Calculated properties

ordered NbAs₀.₂₅P₀.₇₅ [Pm], neutral point defect V_{P} (site 1 of 6), 32-atom supercell, referenced to the pure elements by r2SCAN+D3(BJ) => defect formation energy 4.61 eV
TiIrCoGe [I-4m2], neutral Ti-on-Ge antisite, 32-atom cell, from the pure elements by vdW-DF-C09 (remark: doubtful: it includes the strain energy of another functional's geometry) => defect formation energy -0.20 eV
K2NaGaI4 [P2/m], neutral I vacancy (next to 2 Ga, 3 K and 1 Na), 32-atom cell, from the pure elements by AM05 (remark: doubtful: it includes the strain energy of another functional's geometry) => defect formation energy 3.02 eV
ScCrS₃ [R3̄], neutral point defect V_{Sc}, 30-atom supercell, referenced to the pure elements by MACE-MPA-0 (machine-learned potential) => defect formation energy 5.83 eV
Sr₂AgAuO₄ [C2/m], neutral point defect Fᵢ, 24-atom supercell, referenced to the pure elements by SevenNet-l3i5 (machine-learned potential) => defect formation energy -1.68 eV
Ti4Pt3 [R-3], neutral H interstitial, 28-atom cell, Ti-rich by optB86b-vdW (remark: doubtful: it includes the strain energy of another functional's geometry) => defect formation energy 0.18 eV
BaTi4O6 [P4/mmm], neutral O vacancy (6-fold site), 33-atom cell, from the pure elements by DFT (r2SCAN) => defect formation energy 5.91 eV
Ag₃Al [P4/mmm], neutral point defect V_{Ag} (site 3 of 4), supercell of 32 atoms, under aluminum-rich conditions by MACE-MPA-0 (machine-learned potential) => defect formation energy 0.57 eV
NiIn2Te4 [I-4], neutral In vacancy (site 2 of 2), 35-atom cell, from the pure elements by PET-OMat-S (machine-learned potential) => defect formation energy 1.39 eV
plutonium(III) oxysulfide (Pu₂O₂S) [P3̄m1], neutral point defect V_{Pu}, 30-atom supercell, referenced to the pure elements by SevenNet-l3i5 (machine-learned potential) => defect formation energy 4.51 eV
YScInN3 [Imm2], neutral In vacancy, 30-atom cell, from the pure elements by DFT-PBEsol => defect formation energy 4.91 eV
Ca₂Ga₇Ge [P4̄m2], neutral point defect V_{Ga} (site 3 of 5), 30-atom supercell, referenced to the pure elements by PET-MAD-S 1.6 (machine-learned potential) => defect formation energy 0.39 eV
SrAu₁₀Zn₂ [P1̄], neutral point defect Zn_{Au} (site 2 of 6), 26-atom supercell, referenced to the pure elements by BEEF-vdW (remark: doubtful: it includes the strain energy of another functional's geometry) => defect formation energy -0.65 eV
Sc₃Pt₂Au [P4/mmm], neutral point defect Au_{Pt}, 24-atom supercell, referenced to the pure elements by r2SCAN+SOC => defect formation energy 0.77 eV
Sc₂FeSiSn [C2/m], neutral point defect Siᵢ, 30-atom supercell, referenced to the pure elements by hybrid DFT (HSE06) (remark: doubtful: it includes the strain energy of another functional's geometry) => defect formation energy 1.71 eV
ordered AlP₀.₅Sb₀.₅ [R3m], neutral point defect V_{Al} (next to 3 P and 1 Sb), 72-atom supercell, referenced to the pure elements by PET-OMat-S (machine-learned potential) => defect formation energy 2.50 eV
ordered Ba₀.₇₅Ca₀.₂₅Te [Cmmm], neutral point defect Oᵢ, 32-atom supercell, referenced to the pure elements by DFT-PBEsol => defect formation energy -1.47 eV
Hf₄NbC₂N₃ [Cm], neutral point defect V_{Hf} (site 2 of 4), 30-atom supercell, referenced to the pure elements by DFT (r2SCAN) => defect formation energy 3.65 eV
Hf₂TaSe₄Te₂ [P3m1], neutral point defect V_{Ta}, 36-atom supercell, referenced to the pure elements by optB88-vdW (remark: doubtful: it includes the strain energy of another functional's geometry) => defect formation energy 1.72 eV
Hf₃ZrSe₇Te [P3m1], neutral point defect V_{Hf} (site 2 of 3), 36-atom supercell, referenced to the pure elements by vdW-DF-cx (remark: doubtful: it includes the strain energy of another functional's geometry) => defect formation energy 7.19 eV
Ag₃GaTe₄ [I4̄2m], neutral point defect Bᵢ, 32-atom supercell, referenced to the pure elements by DFT-PBEsol => defect formation energy 1.49 eV
CaCu₁₁Si [P1̄], neutral point defect Hᵢ, 26-atom supercell, referenced to the pure elements by DFT (r2SCAN) => defect formation energy 0.00 eV
NiCu₃ [I4/mmm], neutral point defect V_{Ni}, supercell of 32 atoms, under copper-rich conditions by vdW-DF2 (remark: doubtful: it includes the strain energy of another functional's geometry) => defect formation energy 0.39 eV
In₂Al [Fddd], neutral point defect Alᵢ, supercell of 36 atoms, under indium-rich conditions by DFT-PBEsol (remark: doubtful) => defect formation energy 0.10 eV
AgHg₂InS₄ [I4̄2m], neutral point defect Oᵢ, 32-atom supercell, referenced to the pure elements by hybrid DFT (HSE06) (remark: doubtful: it includes the strain energy of another functional's geometry) => defect formation energy 0.04 eV
Y₅Bi₄Te [I4/m], neutral point defect Y_{Bi}, 30-atom supercell, referenced to the pure elements by MACE-MPA-0 (machine-learned potential) => defect formation energy 4.57 eV
La2Pd2PAsO2 [P4mm], neutral La vacancy (site 1 of 2), 32-atom cell, from the pure elements by optB86b-vdW (remark: doubtful: it includes the strain energy of another functional's geometry) => defect formation energy 7.13 eV
Pt₅S₄Se₃Te₃ [P3m1], neutral point defect Teᵢ, 45-atom supercell, referenced to the pure elements by vdW-DF-cx (remark: doubtful: it includes the strain energy of another functional's geometry) => defect formation energy 2.25 eV
La₃IrIn₃Sn₂ [P31m], neutral point defect V_{La}, 27-atom supercell, referenced to the pure elements by DFT-PBEsol => defect formation energy 3.25 eV
ScIn2GaO6 [Cm], neutral In vacancy (site 2 of 2), 30-atom cell, from the pure elements by DFT (r2SCAN) => defect formation energy 8.64 eV
CsNaPb₂Br₆ [R3], neutral point defect V_{Pb} (site 2 of 2), 40-atom supercell, referenced to the pure elements by DFT-PBEsol => defect formation energy 3.53 eV
LaTi2Ir2 [I4/mmm], neutral Ir vacancy, 25-atom cell, from the pure elements by PET-OMat-S (machine-learned potential) => defect formation energy 3.77 eV